According to DFT (r2SCAN), AgO₈Ta₃ [P2₁/c] has an Ag 4d orbital occupancy per atom of 9.9, a centroid of the occupied Ag 4d PDOS (E_VBM = 0) of -1.17 eV, a Ta 5d orbital occupancy per atom of 2.3, a centroid of the occupied Ta 5d PDOS (E_VBM = 0) of -4.91 eV, an O 2p orbital occupancy per atom of 4.9 and a centroid of the occupied O 2p PDOS (E_VBM = 0) of -3.69 eV.

At the DFT (r2SCAN) level, AlEr [Pbcm] shows a ρλ along the worst axis of 43.4 ×10⁻¹⁶ Ω m².

At the r2SCAN+rVV10 level, C₇H₆S₅ [P1̄] shows an elastic tensor component C24 of -0.2 GPa, an elastic tensor component C25 of 0.4 GPa, an elastic tensor component C26 of -0.8 GPa, an elastic tensor component C34 of -6.2 GPa, an elastic tensor component C35 of -1.5 GPa and an elastic tensor component C36 of -0.1 GPa.

At the r2SCAN+U level, O₅PW [P2₁2₁2₁] shows a shortest P–O bond length of 1.52 Å and a shortest W–O bond length of 1.78 Å.

At the DFT (r2SCAN) level, As₄PY₅ [I4/m] shows a mean atomic volume of 24.4 Å3/atom.

According to DFT (r2SCAN), As₃BaFe₃ [P2₁/m] has an As 4p orbital occupancy per atom of 4.1 and a centroid of the occupied As 4p PDOS (EF = 0) of -3.22 eV.

At the DFT (r2SCAN) level, AsBaMn₂P [I4mm] shows a shortest Mn–P bond length of 2.45 Å, a shortest Mn–As bond length of 2.54 Å and a shortest Ba–P bond length of 3.46 Å.

At the DFT (r2SCAN) level, BGaLaNi₃ [P6/mmm] shows a mean La Bader volume of 19.8 Å³, a mean Ni Bader volume of 13.0 Å³, a mean Ga Bader volume of 14.9 Å³ and a mean B Bader volume of 8.2 Å³.

At the r2SCAN+U+rVV10 level, AgCl₆Fr₂Mo [Fm3̄m] shows an energy separation to the next valence band of the same spin of 0.00 eV.

At the r2SCAN+U level, yttrium nickelate (YNiO₃) [R3̄c] shows an Y 4d orbital occupancy per atom of 1.1, a centroid of the occupied Y 4d PDOS (EF = 0) of -3.65 eV, a Ni 3d orbital occupancy per atom of 8.0, a centroid of the occupied Ni 3d PDOS (EF = 0) of -3.88 eV, an O 2p orbital occupancy per atom of 5.0 and a centroid of the occupied O 2p PDOS (EF = 0) of -3.33 eV.

At the DFT (r2SCAN) level, InNb₈ [I4/mmm] shows a density of states at the Fermi level of 0.98 per eV per atom.

According to hybrid DFT (HSE06), FrCmS₂ [R3̄m] has a calculated energy gap of 2.90 eV.